DFT results

crystal & symmetry & system & functional & remark & smallest-magnitude principal component of A(²⁷Al) [MHz] & intermediate-magnitude principal component of A(²⁷Al) [MHz] & largest-magnitude principal component of A(²⁷Al) [MHz] \\
\hline
AlN (aluminum nitride) & - & Y on the Al site adjacent to Zr on the Al site, charge -1, spin 1, about Cs symmetry, nucleus: Al with 4 N at 1.86 to 1.89 Å, 2.91 Å from the atom with the most spin, mean of 2 alike & HSE06 & sensitive to the k-mesh; the isotropic part lacks core polarization & 0.95 & 1.60 & 4.10 \\
theta-Al2O3 & C2/m & F on O's site next to Mg on Al's site, charge -1, spin 1/2, on the O site with 3 Al at a mean 1.83 Å and the Al site with 6 O at a mean 1.93 Å, about C1 symmetry, nucleus: Al with 4 O at 1.74 to 1.84 Å, 2.63 Å from the atom with the most spin & HSE06 & this charge is never the stable one; the isotropic part lacks core polarization & 147 & 147 & 188 \\